the hexagonal AuTa4SiC2 (11-20) surface (space group #187) (6.3-Å-thick slab) was studied in SOGGA, where its WF equals 3.93 eV. Mn substituting for Fe (10-fold site) in Fe6B2Si (space group Immm) (1 in 24) was studied in GGA-PBEsol (remark: doubtful: the cells may be in different spin or electronic states, so their differences needn't come from the stated change), where its near-Fermi-level density of states (DOS, window half-width ≈ 0.4 eV) equals 1.018 states/eV per atom, its spin polarization around the Fermi energy equals -6.52 %, its total spin magnetic moment of the cell equals 27.33 Bohr magnetons and its maximum atom-resolved spin moment equals 1.797 Bohr magnetons. Within r²SCAN, the rhombohedral Ni3Pd2 (10-11) surface (space group #166) (4.5-Å-thick slab) is found to have a WF of 4.78 eV. Within optB88-vdW, the trigonal NbTa2C3 (10-10) surface (space group #164) (8.2-Å-thick slab) (remark: doubtful: it includes the strain energy of another functional's geometry) is found to have a specific surface energy of 3.54 J m-2.